DFT results

Task: estimate the r2SCAN+D3(BJ)-ATM result for a neutral missing aluminum atom (V_{Al}) (site 4 of 4) in Al4Ga2InN7 (R3m) (supercell size: 42 atoms) (remark: doubtful: the moment doesn't fit the electron count, so bands are partly filled on this k-mesh).
Answer: total spin magnetic moment of the cell 2.75 μ_B and largest local magnetic moment (spin contribution) 0.650 μ_B

Q: What does GGA-PBEsol give for silicon incorporated on the boron sublattice (Si_{B}) in BaBOF3 (P21/c) (site fraction 1/8)?
A: The total spin magnetic moment of the cell is 1 μ_B and the largest local magnetic moment (spin contribution) is 0.116 μ_B.

Task: estimate the r²SCAN result for sulfur incorporated on the oxygen sublattice (S_{O}) (next to 3 Ni) in Zn2Ni3O8 (C2/m) (doped with 6.25% sulfur).
Answer: total spin magnetic moment of the cell 2 μ_B and largest local magnetic moment (spin contribution) 0.636 μ_B

Q: What does r2SCAN+D3(BJ) give for Cl substituting for O (4-fold site) in BaCaRu2O8 (P-1) (1 in 24)?
A: The total spin magnetic moment of the cell is 11 μ_B and the largest local magnetic moment (spin contribution) is 0.912 μ_B.

Q: What does HSE03 give for a neutral missing nitrogen atom (Va_{N}) (next to 6 Hf) in VHf2N3 (P-3m1) (supercell size: 24 atoms)?
A: The total spin magnetic moment of the cell is 8.845 μ_B and the largest local magnetic moment (spin contribution) is 2.089 μ_B.

Q: What does TASK give for antimony incorporated on the tellurium sublattice (Sb_{Te}) in ordered Mg0.5Cd0.25Hg0.25Te (I-4) (site fraction 1/16) (remark: doubtful)?
A: The total spin magnetic moment of the cell is 1.005 μ_B and the largest local magnetic moment (spin contribution) is 0.245 μ_B.

Q: What does LDA give for a neutral missing lead atom (V_{Pb}) in PbRb2Te2 (Ibam) (supercell size: 30 atoms) (remark: doubtful: the moment doesn't fit the electron count, so bands are partly filled on this k-mesh)?
A: The total spin magnetic moment of the cell is 1.864 μ_B and the largest local magnetic moment (spin contribution) is 0.216 μ_B.

Task: estimate the r²SCAN result for silicon incorporated on the arsenic sublattice (Si_{As}) in BaLi4As2 (R-3m) (site fraction 1/14) (remark: doubtful: the moment doesn't fit the electron count, so bands are partly filled on this k-mesh).
Answer: total spin magnetic moment of the cell 0.854 μ_B and largest local magnetic moment (spin contribution) 0.227 μ_B

Task: estimate the LDA result for bromine incorporated on the sulfur sublattice (Br_{S}) (site 1 of 4) in InYGeS4 (P21) (site fraction 1/16).
Answer: total spin magnetic moment of the cell 0.974 μ_B and largest local magnetic moment (spin contribution) 0.147 μ_B

Task: estimate the r2SCAN+D3(BJ) result for a neutral missing tin atom (V_{Sn}) in ordered Cd2Sn0.5Ge0.5O4 (F-43m) (supercell size: 56 atoms).
Answer: total spin magnetic moment of the cell 4 μ_B and largest local magnetic moment (spin contribution) 0.608 μ_B

Task: estimate the vdW-DF-cx result for sulfur incorporated on the phosphorus sublattice (S_{P}) in AuBa2P (R3m) (site fraction 1/7) (remark: doubtful).
Answer: total spin magnetic moment of the cell 0.250 μ_B and largest local magnetic moment (spin contribution) 0.002 μ_B

Task: estimate the r2SCAN+D3(BJ) result for antimony incorporated on the sulfur sublattice (Sb_{S}) (site 4 of 6) in SnHfS3Se (P3m1) (site fraction 1/18) (remark: doubtful: the moment doesn't fit the electron count, so bands are partly filled on this k-mesh).
Answer: total spin magnetic moment of the cell 0.750 μ_B and largest local magnetic moment (spin contribution) 0.215 μ_B